clean anatase TiO2 (001) slab, etch step *TiCl + HCl(g) → *TiCl-Cl + H (on 1 O) (HCl splitting its H-Cl bond; once the site has reacted with 1 HCl), 1.28 nm² surface cell | ωB97M-V//r²SCAN+rVV10 (remark: not checked against measurements; a barrierless path may exist; a higher saddle may lie on the way; other bonds change too; the product isn't quite the equation's; the saddle covers only a later part of the step; the saddle covers only part of the step; the surface is metastable, as it has a lower form) | reverse barrier: 0.81 eV
α-quartz germanium dioxide in No. 152, O-site vacancy complexed with F at the O position, charge state +1 | r2SCAN | atoms-in-molecules (AIM) charge of one germanium atom 1.2 Å from the defect's center: 1.76 e | atoms-in-molecules (AIM) charge of one oxygen atom 1.8 Å from the defect's center: -1.23 e | atoms-in-molecules (AIM) charge of one oxygen atom 2.1 Å from the defect's center: -1.25 e | atoms-in-molecules (AIM) charge of one germanium atom 2.7 Å from the defect's center: 2.01 e | atoms-in-molecules (AIM) charge of one oxygen atom 3.1 Å from the defect's center: -1.25 e | atoms-in-molecules (AIM) charge of one oxygen atom 3.2 Å from the defect's center: -1.28 e